{"formula": "pyrite-type PtBi2", "sg": "Pa-3", "case": "(001) surface, 3.4 Å film", "xc": "DFT-PBE", "average nearest-neighbor distance [Å]": 2.683, "height difference between the highest and lowest nuclei in the film [Å]": 1.101, "min. internuclear distance [Å]": 2.683}
{"formula": "(0 1 0) NiPtGeSi surface", "sg": "P2₁/m", "case": "3.6 Å slab", "xc": "DFT-PBE", "average nearest-neighbor distance [Å]": 2.295, "height difference between the highest and lowest nuclei in the film [Å]": 3.202, "min. internuclear distance [Å]": 2.214}
{"formula": "(1 0 0) Pt₂GeSi surface", "sg": "Pmma", "case": "9.8 Å slab", "xc": "DFT-PBEsol", "average nearest-neighbor distance [Å]": 2.454, "height difference between the highest and lowest nuclei in the film [Å]": 7.633, "min. internuclear distance [Å]": 2.408}
{"formula": "(1 0 0) GaPSe₄ surface", "sg": "I-4", "case": "12.0 Å slab", "xc": "DFT-PBE", "average nearest-neighbor distance [Å]": 2.261, "height difference between the highest and lowest nuclei in the film [Å]": 11.69, "min. internuclear distance [Å]": 2.087}
{"formula": "(1 1 1) intermetallic NiCu₂ surface", "sg": "Fm-3m", "case": "9.5 Å slab", "xc": "DFT-PBE", "average nearest-neighbor distance [Å]": 2.350, "height difference between the highest and lowest nuclei in the film [Å]": 7.429, "min. internuclear distance [Å]": 2.295}
{"formula": "(11-20) intermetallic RuCoNiAl₆ surface", "sg": "P3m1", "case": "6.0 Å slab", "xc": "DFT-PBEsol", "average nearest-neighbor distance [Å]": 2.407, "height difference between the highest and lowest nuclei in the film [Å]": 4.273, "min. internuclear distance [Å]": 2.368}
{"formula": "Sn2S3Se", "sg": "C2/m", "case": "sheet, 1 layer", "xc": "r2SCAN+D3(BJ)", "average nearest-neighbor distance [Å]": 2.592, "thickness between the outermost atoms [Å]": 3.075, "unit-cell parameter a [Å]": 3.699, "unit cell dimension b [Å]": 6.399}
{"formula": "thallium indium iodide (TlIn₂I₃)", "case": "freestanding sheet", "xc": "DFT-PBE", "average nearest-neighbor distance [Å]": 3.266, "thickness between the outermost atoms [Å]": 3.438, "unit-cell parameter a [Å]": 7.027, "unit cell dimension b [Å]": 21.05, "average distance from In to its 5 nearest neighbors [Å]": 3.457, "average distance from Tl to its 5 nearest neighbors [Å]": 3.482}
{"formula": "GaBN2", "sg": "P3m1", "case": "(11-20) surface, 4.3 Å film", "xc": "DFT-r2SCAN", "average nearest-neighbor distance [Å]": 1.583, "height difference between the highest and lowest nuclei in the film [Å]": 3.107, "min. internuclear distance [Å]": 1.423}
{"formula": "(0 0 1) baddeleyite-type titanium dioxide surface", "case": "4.9 Å slab", "xc": "DFT-PBEsol", "average nearest-neighbor distance [Å]": 1.811, "height difference between the highest and lowest nuclei in the film [Å]": 4.182, "min. internuclear distance [Å]": 1.783}
{"formula": "(0 1 0) intermetallic TiTaAl₄ surface", "sg": "Amm2", "case": "7.8 Å slab", "xc": "DFT-PBEsol", "average nearest-neighbor distance [Å]": 2.735, "height difference between the highest and lowest nuclei in the film [Å]": 6.185, "min. internuclear distance [Å]": 2.675}
{"formula": "(0001) hexagonal chromium disilicide surface", "case": "6.4 Å slab", "xc": "DFT-PBE", "remark": "doubtful", "average nearest-neighbor distance [Å]": 2.417, "height difference between the highest and lowest nuclei in the film [Å]": 4.351, "min. internuclear distance [Å]": 2.344}
{"formula": "(1 1 1) intermetallic MoIr₃ surface", "sg": "Pm-3m", "case": "11.1 Å slab", "xc": "DFT-PBEsol", "average nearest-neighbor distance [Å]": 2.651, "height difference between the highest and lowest nuclei in the film [Å]": 8.792, "min. internuclear distance [Å]": 2.579}
{"formula": "zirconium silicate", "case": "slab cut parallel to the (001) plane, ~8 Å thick, outermost O replaced by S", "xc": "DFT-PBEsol", "average nearest-neighbor distance [Å]": 1.840, "thickness between the outermost atoms [Å]": 8.381, "separation between a replacement atom and the closest atom in the rest of the thin film [Å]": 2.107}
{"formula": "(11-20) intermetallic AgInSn surface", "sg": "P3m1", "case": "6.9 Å slab", "xc": "DFT-r2SCAN", "average nearest-neighbor distance [Å]": 2.810, "height difference between the highest and lowest nuclei in the film [Å]": 5.119, "min. internuclear distance [Å]": 2.774}
{"formula": "(10-10) intermetallic PdCo₂ surface", "sg": "P-3m1", "case": "11.4 Å slab", "xc": "DFT-PBE", "average nearest-neighbor distance [Å]": 2.441, "height difference between the highest and lowest nuclei in the film [Å]": 9.909, "min. internuclear distance [Å]": 2.359}
{"formula": "(11-20) molybdenum phosphide surface", "sg": "P-6m2", "case": "4.8 Å slab", "xc": "DFT (LDA)", "average nearest-neighbor distance [Å]": 2.388, "height difference between the highest and lowest nuclei in the film [Å]": 3.647, "min. internuclear distance [Å]": 2.328}
{"formula": "(1 0 0) double perovskite strontium magnesium tungstate surface", "sg": "I4/m", "case": "11.0 Å slab", "xc": "DFT-r2SCAN", "average nearest-neighbor distance [Å]": 2.007, "height difference between the highest and lowest nuclei in the film [Å]": 10.67, "min. internuclear distance [Å]": 1.808}
{"formula": "gallium aluminum arsenide (GaAl₂As₃)", "case": "slab cut parallel to the (100) plane, ≈8-Å-thick layer, film plane {110} in the underlying cubic frame, outermost As exchanged for P", "xc": "DFT-PBE", "average nearest-neighbor distance [Å]": 2.395, "thickness between the outermost atoms [Å]": 6.264, "separation between a replacement atom and the closest atom in the rest of the thin film [Å]": 2.367}
{"formula": "zirconium tungsten carbide (ZrWC)", "sg": "P3m1", "case": "(11-20) surface plane, 6.3 Å slab", "xc": "DFT-PBE", "average nearest-neighbor distance [Å]": 2.105, "height difference between the highest and lowest nuclei in the film [Å]": 4.920, "min. internuclear distance [Å]": 1.993}
{"formula": "rutile GeO2", "sg": "P42/mnm", "case": "(001) surface, 7.2 Å film", "xc": "DFT-PBEsol", "average nearest-neighbor distance [Å]": 1.841, "height difference between the highest and lowest nuclei in the film [Å]": 6.124, "min. internuclear distance [Å]": 1.807}
{"formula": "(0 0 1) ZrOSe surface", "sg": "P2₁3", "case": "8.7 Å slab", "xc": "DFT-PBEsol", "average nearest-neighbor distance [Å]": 2.202, "height difference between the highest and lowest nuclei in the film [Å]": 7.064, "min. internuclear distance [Å]": 1.902}
{"formula": "(0 1 0) CrB-type NiZr surface", "case": "4.9 Å slab", "xc": "DFT-PBEsol", "average nearest-neighbor distance [Å]": 2.577, "height difference between the highest and lowest nuclei in the film [Å]": 2.607, "min. internuclear distance [Å]": 2.523}
{"formula": "(0001) intermetallic MnFe₂ surface", "sg": "P-3m1", "case": "9.7 Å slab", "xc": "DFT-PBE", "remark": "doubtful", "average nearest-neighbor distance [Å]": 2.300, "height difference between the highest and lowest nuclei in the film [Å]": 8.646, "min. internuclear distance [Å]": 2.172}